* alpha-CO (P213): r2SCAN+D3(BJ) calculated smallest direct gap 6.440 eV
* Li8SF6 (R-3): r²SCAN calculated smallest direct gap 5.830 eV
* Ga₇AlTe₂Se₆ (P3m1, No. 156): r2SCAN+D3(BJ) calculated smallest direct gap 1.223 eV
* C₆H₂B₂Cl₂O₄ (P-1, No. 2): optB86b-vdW calculated smallest direct gap 3.532 eV
* CaC₂-II (C2/c, No. 15): HSE12s calculated smallest direct gap 4.110 eV
* MgCu2GeSe4 (I-42m): r²SCAN calculated smallest direct gap 0.455 eV
* C₁₀H₂₂MgN₄O₁₆P₄ (P-1, No. 2): optB86b-vdW calculated smallest direct gap 4.237 eV
* CSe₂ (Pa-3, No. 205), under an applied pressure of 2 GPa: r2SCAN+rVV10 calculated smallest direct gap 2.378 eV
* Al₂GeTe (I-42d, No. 122), under an applied pressure of 4 GPa: SCAN0 calculated smallest direct gap 2.235 eV
* ZnInAlTe₄ (I-4, No. 82): revPBE0 calculated smallest direct gap 2.567 eV
* C₆H₁₄N₄O₆ (P2₁/c, No. 14), +4.5% equibiaxial strain in (100): r2SCANh calculated smallest direct gap 4.460 eV
* Cs₂NaNF₆ (Fm-3m, No. 225): AK13 calculated smallest direct gap 3.414 eV